## V7Ru (Im-3m), neutral Ru-on-V antisite (next to 8 V), 32-atom cell, Ru-rich
DFT-PBEsol results
defect formation energy: -1.43 eV

## InMgSr3 (C2/c), Sn dopant on an In site, 1/6 substitution
DFT-PBEsol results
density of states within about 0.4 eV of the Fermi level: 0.712 states/eV per atom

## TiHfTaSe6 (P3m1), neutral Se vacancy (site 3 of 6), 36-atom cell
DFT (LDA) results
density of states within about 0.4 eV of the Fermi level: 0.511 states/eV per atom

## Cu4Ag3 (I4/mmm)
HSEsol results
density of states within about 0.4 eV of the Fermi level: 0.228 states/eV per atom

## BaSi2-type SrGe2, neutral Ge monovacancy (site 1 of 3), 24-site supercell
DFT (r2SCAN) results
remark: doubtful
theoretical widest gap near the Fermi level: 0.216 eV

## Pt10Sc2SiGe (I4/mmm)
hybrid DFT (HSE06) results
remark: doubtful: it includes the strain energy of another functional's geometry
energy of formation: -1.06 eV per atom

## InSbTe2 (P21/m)
r²SCAN+rVV10 results
lowest optical phonon at the zone centre (negative if imaginary): 14.68 cm⁻¹

## Co2RuInC (Cmmm)
HISS results
density of states within about 0.4 eV of the Fermi level: 0.190 states/eV per atom
spin polarisation near the Fermi level: 26.99 %
largest spin moment on one atom: 1.620 μB

## stannite ZnCu2SiTe4, Hg dopant on a Cu site, Hg doping level: 25%
vdW-DF-C09 results
theoretical gap between filled and empty levels: 0.000 eV

## Pt4Rh4Mo (I4/mmm), (100) surface plane, thickness t = 12.2 Å
DFT (r2SCAN) results
surface energy: 2.49 J/m²

## OsHBr6 (C2/m)
DFT (LDA) results
remark: doubtful
energy of formation: -0.73 eV per atom

## MoW2Se4Te2 (Cm)
HSE06+D3 results
mean distance from Se to its 3 nearest neighbours: 2.520 Å

## Pt4Ag (R-3m), (10-11) surface, 9.5 Å film
hybrid DFT (HSE06) results
work function: 5.28 eV

## Y3PtAuAgIn3 (P3), neutral In interstitial, 27-atom cell, from the pure elements
r²SCAN+SOC results
remark: doubtful: it includes the strain energy of another functional's geometry
defect formation energy: 2.42 eV

## Ti2ScBa3O9 (P-3m1)
DFT (LDA) results
remark: doubtful
energy of formation: -3.47 eV per atom

## MoNb7 (I4/mmm), Re dopant on a Mo site, 1/4 substitution
hybrid DFT (HSE06) results
substitution energy: -0.87 eV

## AlLa2Si2 (P4/mbm), neutral La monovacancy, 30-atom supercell, referenced to the pure elements
PET-OMAD-S (machine-learned potential) results
defect formation energy: 2.87 eV

## high-temperature Ru2Ge3, Mg dopant on a Ru site (site 1 of 3), 1/16 substitution
DFT-PBEsol results
substitution energy: 2.76 eV

## Ag2Pd (Pnma), neutral Ag monovacancy (site 2 of 2), 36-site supercell
DFT (r2SCAN) results
mean outward shift of the defect site's first shell of neighbours: -0.069 Å
largest shift of a host atom: 0.262 Å

## In2PdLa, (001) slab, ≈11 Å thick, In → Sn substitution at the outermost In sites
HISS results
theoretical band gap: 0.00 eV

## NbCaO3 (R3c), Fe dopant on a Ca site, 1/6 substitution
DFT (r2SCAN) results
remark: doubtful: the run may have ended in a false, metastable or unconverged electronic or spin state
density of states within about 0.4 eV of the Fermi level: 0.340 states/eV per atom
spin polarisation near the Fermi level: -31.66 %
net spin moment of the cell: 0.759 μB
largest spin moment on one atom: 3.154 μB

## GaCo2Ir (F-43m), (110) surface plane, thickness t = 4.1 Å
DFT (r2SCAN) results
surface energy: 1.78 J/m²

## HfZrVSe6 (R3)
r²SCAN+D3(BJ) results
density: 6.253 g/cm³
mean distance to the nearest neighbour: 2.576 Å
lattice constant a: 6.332 Å
lattice constant c: 18.23 Å
mean distance from Zr to its 6 nearest neighbours: 2.669 Å
mean distance from Hf to its 6 nearest neighbours: 2.643 Å

## PtCaGe (P-62m)
DFT-PBEsol results
energy of formation: -0.84 eV per atom